CsLiTe (P-6m2) by GGA-PBEsol => c33 31.52 GPa, c44 10.02 GPa, νH 0.240, longitudinal acoustic velocity (polycrystalline average) 2.848 km/s, polycrystalline shear wave velocity 1.666 km/s, θD from the mean sound velocity 166.4 K
Lu2CS (P63/mmc) by GGA-PBEsol => c33 256.9 GPa, c44 90.41 GPa, νH 0.195, longitudinal acoustic velocity (polycrystalline average) 4.991 km/s, polycrystalline shear wave velocity 3.071 km/s, θD from the mean sound velocity 392.8 K
ZrSc7As4 (I-42m, #121) by GGA-PBEsol => c33 221.6 GPa, c44 58.61 GPa, νH 0.240, longitudinal acoustic velocity (polycrystalline average) 5.887 km/s, polycrystalline shear wave velocity 3.445 km/s, θD from the mean sound velocity 424.0 K
Ba2CuO2I (R-3m) by GGA-PBEsol => c33 66.46 GPa, c44 13.74 GPa, νH 0.349, longitudinal acoustic velocity (polycrystalline average) 3.511 km/s, polycrystalline shear wave velocity 1.692 km/s, θD from the mean sound velocity 189.2 K
Al3GaS4F4 (P3m1, #156) by rVV10 => c33 37.32 GPa, c44 11.15 GPa, Γ-point frequency of the computational cell's topmost phonon branch 777.7 cm-1, energy relative to the composition-weighted average of GaSF and AlSF in their P3m1 forms 0.715 meV atom⁻¹, νH 0.275
PtRhIn2 (P4/mmm) by GGA-PBEsol => c33 215.1 GPa, c44 66.36 GPa, isotropically averaged Drude plasma energy 6.245 eV, Drude ħω_p (ab-plane component) 5.112 eV, Drude plasma energy ħω_p along the c axis 8.046 eV, direction-averaged resistivity scaling figure of merit (ρ0λ) 11.91 10⁻¹⁶ Ω m²
Mn3Pb (P4mm, #99) by r²SCAN => c33 74.25 GPa, c44 48.57 GPa, Γ-point frequency of the computational cell's topmost phonon branch 194.2 cm-1, largest atomic spin magnetic moment 4.089 Bohr magnetons, νH 0.232, longitudinal acoustic velocity (polycrystalline average) 3.537 km/s
Pd3Al (I4/mcm, #140) by HSE => c33 251.9 GPa, c44 61.24 GPa, νH 0.352, longitudinal acoustic velocity (polycrystalline average) 4.940 km/s, polycrystalline shear wave velocity 2.362 km/s, θD from the mean sound velocity 323.8 K